Calculated properties

According to RPBE, O_i at the asymmetric 22° GB (10 -9 -1 7)/(5 -11 6 7), hcp Ru (site ranked 3 of 136 from the most stable by a learned potential, 0.84 solute atoms per nm²) (remark: not checked against measurements; the solute changed the boundary's structure) has a ΔE_seg (reference: solute at its most stable site in bulk Ru, negative = favourable) of -2.21 eV.